DFT results

1. Mg3Ti2 [R-3m, no. 166], on the lattice of Mg3Hf2: r²SCAN lowest zone-center optical phonon frequency (negative if imaginary) 63.78 cm⁻¹